Q: What does DFT-PBEsol give for the (110) surface plane of orthorhombic Rh3Ni in Pmmm (8.6 Å thick film)?
A: The mean NN distance is 2.567 Å, the slab thickness between the outermost nuclei is 6.380 Å and the minimum nearest-neighbour distance is 2.549 Å.

Q: What does DFT-HSE06 give for the (11-20) surface plane of hexagonal RbZnP in P-6m2 (12.2 Å thick film)?
A: The E_surf is 0.4 J/m^2.

Task: estimate the DFT-PBEsol result for the (10-10) surface of Cs2UI6 in P-3m1 (14.3 Å film).
Answer: maximum local spin moment 2.152 μ_B

Task: estimate the DFT-HSE06 result for the (11-20) surface of Hf2Ni3CuAl2 in P3m1 (8.2 Å film).
Answer: vacuum work function 4.3 eV

Task: estimate the DFT-r2SCAN result for a lutetium-on-yttrium substitution (Lu_Y) (site 2 of 2) in rhombohedral Gd3YO6 in R-3 (1/4 substitution).
Answer: ΔE_sub 0.0 eV

Task: estimate the HISS+SOC result for the (010) surface plane of orthorhombic Au3Sb2 in Pbam (8.4 Å thick film) (remark: doubtful: it includes the strain energy of another functional's geometry).
Answer: E_surf 0.5 J/m^2

Task: estimate the PBEsol+D3 result for monoclinic Sn3Si5C3Ge5 in Pm.
Answer: electronic DOS in a window of about ±0.4 eV centered on the Fermi energy 0.092 states/eV per atom

Q: What does DFT-r2SCAN give for neutral antisite ruthenium on the lutetium sublattice (Ru_Lu) in cubic Lu4Ru7Ge6 in Im-3m (34-atom host supercell, chemical potentials taken from the elemental phases)?
A: The defect formation enthalpy ΔH_f is 3.1 eV.

Q: What does vdW-DF give for trigonal LuAuAl in P31m?
A: The electronic DOS in a window of about ±0.4 eV centered on the Fermi energy is 0.499 states/eV per atom.

Q: What does DFT-PBEsol give for a lead-on-arsenic substitution (Pb_As) in rhombohedral La2AsTe in R-3m (14.3% Pb doping)?
A: The electronic DOS in a window of about ±0.4 eV centered on the Fermi energy is 0.413 states/eV per atom.

Task: estimate the DFT-PBEsol result for neutral antisite indium on the sodium sublattice (In_Na) (site 1 of 2) in rhombohedral Na2YInI6 in R3 (30-atom host supercell, chemical potentials taken from the elemental phases).
Answer: defect formation enthalpy ΔH_f 1.8 eV

Task: estimate the DFT-PBEsol result for the (010) surface plane of orthorhombic Sc3Mn2PdGe3 in Amm2 (11.3 Å thick film) (remark: not the ground state).
Answer: calculated bandgap 0.0 eV

Task: estimate the HISS result for a nickel-on-titanium substitution (Ni_Ti) in cubic Ti4Co7Ge6 in Im-3m (25% Ni doping).
Answer: electronic DOS in a window of about ±0.4 eV centered on the Fermi energy 0.276 states/eV per atom

Task: estimate the r2SCAN0 result for a neutral zinc-site vacancy (V_Zn) (site 4 of 8) in trigonal Zn2SeTe in P3m1 (48-site supercell) (remark: doubtful: a hybrid seldom loses a moment, so this one has probably kept a false state from its start).
Answer: calculated widest band gap in the vicinity of the Fermi level 2.120 eV, calculated energy of the lowest unoccupied state relative to the highest occupied state 0.000 eV, total magnetic moment per cell 0.000 μ_B and maximum local spin moment 0.081 μ_B
Experimentally, undoped ZnSe0.5Te0.5 (alloy, F-43m) has a band gap of 2.3 eV.

Q: What does DFT-PBEsol give for cubic Ba3RaF8 in Pm-3m?
A: The static k value is 9.

Task: estimate the DFT-r2SCAN result for neutral oxygen in an interstitial position (O_i) in tetragonal CoPd6Zn in P4/mmm (32-site supercell).
Answer: electronic DOS in a window of about ±0.4 eV centered on the Fermi energy 0.832 states/eV per atom, degree of spin polarisation around E_F -25.76 % and maximum local spin moment 2.319 μ_B